formula; symmetry; case; lab value; method; remark; result
MnCr₂SiSe₆; R3, no. 146; -; -; MACE-MPA-0 (machine-learned potential); -; "elastic constant C44 36.32 GPa; Poisson's ratio from the Hill-averaged bulk and shear moduli 0.273; speed of sound (longitudinal, polycrystalline) 4.497 km s⁻¹; polycrystalline transverse sound velocity 2.514 km s⁻¹; Debye temperature (elastic) 305.0 K"
Cr₃W₃Ge₂; R32, no. 155; -; -; MACE-MPA-0 (machine-learned potential); -; "elastic constant C44 122.6 GPa; Poisson's ratio from the Hill-averaged bulk and shear moduli 0.310; speed of sound (longitudinal, polycrystalline) 5.651 km s⁻¹; polycrystalline transverse sound velocity 2.967 km s⁻¹; Debye temperature (elastic) 413.3 K"
Sc₂NiGaO₆; R3, no. 146; -; -; CHGNet 0.3.0 (machine-learned potential); -; "elastic constant C44 43.04 GPa; Poisson's ratio from the Hill-averaged bulk and shear moduli 0.292; speed of sound (longitudinal, polycrystalline) 5.742 km s⁻¹; polycrystalline transverse sound velocity 3.110 km s⁻¹; Debye temperature (elastic) 466.2 K"
Co₂CuAl; P4/mmm, no. 123; using the Ru₂CuAl cell parameters; -; PET-OMat-S (machine-learned potential); -; "elastic constant C44 85.90 GPa; Poisson's ratio from the Hill-averaged bulk and shear moduli 0.299; speed of sound (longitudinal, polycrystalline) 4.452 km s⁻¹; polycrystalline transverse sound velocity 2.384 km s⁻¹; Debye temperature (elastic) 335.6 K"
Mo₄V; I4/m, no. 87; -; -; PET-OMat-S (machine-learned potential); -; "elastic constant C44 81.83 GPa; Poisson's ratio from the Hill-averaged bulk and shear moduli 0.317; speed of sound (longitudinal, polycrystalline) 6.273 km s⁻¹; polycrystalline transverse sound velocity 3.245 km s⁻¹; Debye temperature (elastic) 435.9 K"
TaAu; P4/mmm; -; -; PET-OMat-S (machine-learned potential); -; "elastic constant C44 119.7 GPa; Poisson's ratio from the Hill-averaged bulk and shear moduli 0.335; speed of sound (longitudinal, polycrystalline) 4.014 km s⁻¹; polycrystalline transverse sound velocity 2.001 km s⁻¹; Debye temperature (elastic) 257.1 K"
In₅Al₃As₄Sb₄; R3m, no. 160; -; -; PET-OMAD-S (machine-learned potential); -; "elastic constant C44 20.52 GPa; Poisson's ratio from the Hill-averaged bulk and shear moduli 0.298; calculated Vickers hardness (empirical relation) 3.509 GPa; speed of sound (longitudinal, polycrystalline) 3.973 km s⁻¹; polycrystalline transverse sound velocity 2.131 km s⁻¹; Debye temperature (elastic) 230.0 K"
Fe₃Co₂Al₃; R3m, no. 160; -; -; MACE-MPA-0 (machine-learned potential); -; "elastic constant C44 91.09 GPa; Poisson's ratio from the Hill-averaged bulk and shear moduli 0.260; speed of sound (longitudinal, polycrystalline) 6.990 km s⁻¹; polycrystalline transverse sound velocity 3.980 km s⁻¹; Debye temperature (elastic) 579.1 K"
ZrCu₈; I4/mmm, no. 139; -; -; SevenNet-l3i5 (machine-learned potential); -; "elastic constant C44 47.07 GPa; Poisson's ratio from the Hill-averaged bulk and shear moduli 0.386; speed of sound (longitudinal, polycrystalline) 4.256 km s⁻¹; polycrystalline transverse sound velocity 1.837 km s⁻¹; Debye temperature (elastic) 261.4 K"
Nd₂MnReSn₂; P4̄m2, no. 115; -; -; PET-OMat-S (machine-learned potential); -; "elastic constant C44 16.16 GPa; Poisson's ratio from the Hill-averaged bulk and shear moduli 0.324; speed of sound (longitudinal, polycrystalline) 3.651 km s⁻¹; polycrystalline transverse sound velocity 1.862 km s⁻¹; Debye temperature (elastic) 214.5 K"
SrAg2GeSi; I4mm; -; -; PET-OMat-S (machine-learned potential); -; "elastic constant C44 41.69 GPa; Poisson's ratio from the Hill-averaged bulk and shear moduli 0.264; speed of sound (longitudinal, polycrystalline) 4.172 km s⁻¹; polycrystalline transverse sound velocity 2.362 km s⁻¹; Debye temperature (elastic) 282.3 K"
Au2Ga; Fm-3m; -; -; r²SCAN; -; "elastic constant C44 16.40 GPa; Poisson's ratio from the Hill-averaged bulk and shear moduli 0.457; speed of sound (longitudinal, polycrystalline) 3.037 km s⁻¹; polycrystalline transverse sound velocity 0.858 km s⁻¹; Debye temperature (elastic) 109.6 K"
Ba₅Se₄Te; I4/m, no. 87; using the Sr₅Se₄Te cell parameters; -; PET-OMat-S (machine-learned potential); -; "elastic constant C44 10.01 GPa; Poisson's ratio from the Hill-averaged bulk and shear moduli 0.335; speed of sound (longitudinal, polycrystalline) 4.158 km s⁻¹; polycrystalline transverse sound velocity 2.073 km s⁻¹; Debye temperature (elastic) 216.6 K"
Cu2HgSiS4; I-42m; -; -; PET-MAD-S 1.6+D3(BJ) (machine-learned potential); -; "elastic constant C44 36.65 GPa; Poisson's ratio from the Hill-averaged bulk and shear moduli 0.342; speed of sound (longitudinal, polycrystalline) 4.662 km s⁻¹; polycrystalline transverse sound velocity 2.284 km s⁻¹; Debye temperature (elastic) 287.0 K"
Hf3Co2Cu3; P-62m; -; -; SevenNet-0 (machine-learned potential); doubtful: it relaxed to a cell whose proportions differ from the given one's by over 8%; "elastic constant C44 33.39 GPa; Poisson's ratio from the Hill-averaged bulk and shear moduli 0.388; speed of sound (longitudinal, polycrystalline) 3.597 km s⁻¹; polycrystalline transverse sound velocity 1.536 km s⁻¹; Debye temperature (elastic) 207.4 K"
Cd₇BeS₆Se₂; P3m1, no. 156; -; -; SevenNet-0 (machine-learned potential); -; "elastic constant C44 7.97 GPa; Poisson's ratio from the Hill-averaged bulk and shear moduli 0.402; speed of sound (longitudinal, polycrystalline) 3.815 km s⁻¹; polycrystalline transverse sound velocity 1.547 km s⁻¹; Debye temperature (elastic) 177.1 K"
CoPt₃; P4/nmm, no. 129; -; -; PET-OMat-S (machine-learned potential); -; "elastic constant C44 73.16 GPa; Poisson's ratio from the Hill-averaged bulk and shear moduli 0.366; speed of sound (longitudinal, polycrystalline) 4.087 km s⁻¹; polycrystalline transverse sound velocity 1.878 km s⁻¹; Debye temperature (elastic) 258.3 K"
Ti4CoHg; P4/mmm; -; -; MACE-MPA-0 (machine-learned potential); -; "elastic constant C44 71.09 GPa; Poisson's ratio from the Hill-averaged bulk and shear moduli 0.331; speed of sound (longitudinal, polycrystalline) 5.026 km s⁻¹; polycrystalline transverse sound velocity 2.528 km s⁻¹; Debye temperature (elastic) 332.5 K"
Hf₅SnN₈; F4̄3m, no. 216; -; -; r²SCAN; -; "elastic constant C44 129.3 GPa; Poisson's ratio from the Hill-averaged bulk and shear moduli 0.289; speed of sound (longitudinal, polycrystalline) 6.024 km s⁻¹; polycrystalline transverse sound velocity 3.283 km s⁻¹; Debye temperature (elastic) 461.0 K"
ZrAu8; I4/mmm; -; -; MACE-MPA-0 (machine-learned potential); -; "elastic constant C44 31.93 GPa; Poisson's ratio from the Hill-averaged bulk and shear moduli 0.419; speed of sound (longitudinal, polycrystalline) 3.090 km s⁻¹; polycrystalline transverse sound velocity 1.156 km s⁻¹; Debye temperature (elastic) 147.9 K"
HfTiSi; P4/nmm; -; -; MACE-MPA-0 (machine-learned potential); -; "elastic constant C44 57.76 GPa; Poisson's ratio from the Hill-averaged bulk and shear moduli 0.312"
Ca₂Al₂S₅; P3̄m1, no. 164; using the Ca₂Al₂Se₅ cell parameters; -; PET-MAD-S 1.6+D3(BJ) (machine-learned potential); -; "elastic constant C44 5.33 GPa; Poisson's ratio from the Hill-averaged bulk and shear moduli 0.218"
ZnAl2Se2S2; P-4; -; -; PET-OMat-S (machine-learned potential); -; "elastic constant C44 36.42 GPa; Poisson's ratio from the Hill-averaged bulk and shear moduli 0.234; speed of sound (longitudinal, polycrystalline) 4.678 km s⁻¹; polycrystalline transverse sound velocity 2.757 km s⁻¹; Debye temperature (elastic) 319.5 K"
MnNi2Al3; P4/mmm; -; -; r²SCAN; "not the ground state; doubtful"; "elastic constant C44 129.1 GPa; orbital moment m_orb of the most strongly magnetic element 0.015 Bohr magnetons; Poisson's ratio from the Hill-averaged bulk and shear moduli 0.257; speed of sound (longitudinal, polycrystalline) 6.364 km s⁻¹; polycrystalline transverse sound velocity 3.638 km s⁻¹; Debye temperature (elastic) 519.5 K"
cadmium(II) telluride (CdTe); P6₄22, no. 181; -; "CdTe (F-43m): Poisson's ratio = 0.4; CdTe (phase not stated): Debye temperature = 158 K (bulk value); CdTe (zincblende, F-43m): longitudinal speed of sound = 3.35 km/s, transverse speed of sound = 1.7 km/s (300 K)"; SevenNet-l3i5 (machine-learned potential); -; "elastic constant C44 13.52 GPa; Poisson's ratio from the Hill-averaged bulk and shear moduli 0.360; speed of sound (longitudinal, polycrystalline) 3.064 km s⁻¹; polycrystalline transverse sound velocity 1.434 km s⁻¹; Debye temperature (elastic) 150.8 K"
SnGe₂SiS₈; P4̄, no. 81; -; -; MACE-MPA-0 (machine-learned potential); -; "elastic constant C44 21.18 GPa; Poisson's ratio from the Hill-averaged bulk and shear moduli 0.233; speed of sound (longitudinal, polycrystalline) 3.710 km s⁻¹; polycrystalline transverse sound velocity 2.189 km s⁻¹; Debye temperature (elastic) 244.6 K"
LiAgIn₂Se₄; I4̄, no. 82; -; -; MACE-MPA-0 (machine-learned potential); -; "elastic constant C44 19.28 GPa; Poisson's ratio from the Hill-averaged bulk and shear moduli 0.330; speed of sound (longitudinal, polycrystalline) 3.219 km s⁻¹; polycrystalline transverse sound velocity 1.622 km s⁻¹; Debye temperature (elastic) 178.4 K"
Sc₄NiPt₂Co; R3̄m, no. 166; -; -; PET-OMat-S (machine-learned potential); -; "elastic constant C44 32.12 GPa; Poisson's ratio from the Hill-averaged bulk and shear moduli 0.363; speed of sound (longitudinal, polycrystalline) 4.495 km s⁻¹; polycrystalline transverse sound velocity 2.083 km s⁻¹; Debye temperature (elastic) 272.4 K"
Pt₄NiCu₅; P4/mmm, no. 123; -; -; EAM (force field); doubtful: it relaxed to a cell whose proportions differ from the given one's by over 8%; "elastic constant C44 80.80 GPa; Poisson's ratio from the Hill-averaged bulk and shear moduli 0.367; speed of sound (longitudinal, polycrystalline) 3.986 km s⁻¹; polycrystalline transverse sound velocity 1.827 km s⁻¹; Debye temperature (elastic) 264.2 K"
Ag₅Pt₂; I4/mmm, no. 139; -; -; MACE-MPA-0 (machine-learned potential); -; "elastic constant C44 47.55 GPa; Poisson's ratio from the Hill-averaged bulk and shear moduli 0.344; speed of sound (longitudinal, polycrystalline) 3.530 km s⁻¹; polycrystalline transverse sound velocity 1.722 km s⁻¹; Debye temperature (elastic) 223.4 K"
CsNa₂AsSe₄; I4̄2m, no. 121; -; -; PET-OMat-S (machine-learned potential); -; "elastic constant C44 6.51 GPa; Poisson's ratio from the Hill-averaged bulk and shear moduli 0.309; speed of sound (longitudinal, polycrystalline) 2.748 km s⁻¹; polycrystalline transverse sound velocity 1.444 km s⁻¹; Debye temperature (elastic) 149.1 K"
Ta8Ru3Zn; P4/mmm; on the lattice of Zr8Ru3Zn; -; MACE-MPA-0 (machine-learned potential); -; "elastic constant C44 31.48 GPa; Poisson's ratio from the Hill-averaged bulk and shear moduli 0.141; speed of sound (longitudinal, polycrystalline) 1.808 km s⁻¹; polycrystalline transverse sound velocity 1.169 km s⁻¹; Debye temperature (elastic) 141.8 K"